compound; system; functional; remark; result
α-cristobalite SiO2(101) surface with 4.9 single silanols/nm²; "etch step (*O)SnF3 + HF(g) + H2O(g) → *OH + H2O(g) + SnF4(g) (HF breaking the last Sn-O back bond, with H2O as the proton's relay; once the site has reacted with 2 HF; Sn in place of the reacting Si atom; the site also has a dative bond to *OH), 1.63 nm² surface cell"; HSE06-D3(BJ)//r2SCAN+rVV10; "r2SCAN+rVV10 missed its lab check on barriers; a barrierless path may exist; a higher saddle may lie on the way; a lower adsorbed state, with the proton already passed, may exist; a proton is already shared or passed in the adsorbed state; the saddle covers only a later part of the step"; activation energy from the adsorbed state 1.18 eV
Si(100)-2×1:H, with a single H on every dimer atom; reaction Si-H* + SiMe3(NMe2) → Si-SiMe3* + HNMe2 (SiMe3(NMe2) = (dimethylamino)trimethylsilane), 1.18 nm² supercell; rev-vdW-DF2//r2SCAN+rVV10; r2SCAN+rVV10 missed its lab check on barriers; "activation barrier from the adsorbed state 1.15 eV; E_TS relative to the separated reactants 0.70 eV"
Si0.5Ge0.5(100), with OH on each dimer's Si and H on its Ge, on alternate sides of the row; etch step (*Ge)(*GeH)(*Si)Si(OH) + HF(g) → (*Ge)(*GeH)(*Si)SiF + H2O(g) (HF replacing OH), at the Si that starts bonded to O at 1.66, Si at 2.36, Ge at 2.40 and Ge at 2.47 Å, whose 1.66 Å bond breaks, 1.22 nm² cell; HSE06-D3(BJ)//r2SCAN+rVV10; "r2SCAN+rVV10 missed its lab check on barriers; one random arrangement of the alloy"; "activation energy from the adsorbed state 1.20 eV; TS energy relative to isolated reactants 0.56 eV; ΔE‡_rev (adsorbed products → TS) 1.20 eV"
β-Si3N4(0001) surface with OH and NH densities of 6.0 and 6.0 nm⁻², respectively; reaction O-H* + Mo(NMe2)4 → O-Mo(NMe2)3* + HNMe2 (Mo(NMe2)4 = tetrakis(dimethylamido)molybdenum), 1.50 nm² supercell; ωB97M-V//r2SCAN+rVV10; "r2SCAN+rVV10 missed its lab check on barriers; from a constrained structure, not a true saddle; the slab has a lower form"; "activation barrier from the adsorbed state 0.49 eV; E_TS relative to the separated reactants -0.38 eV"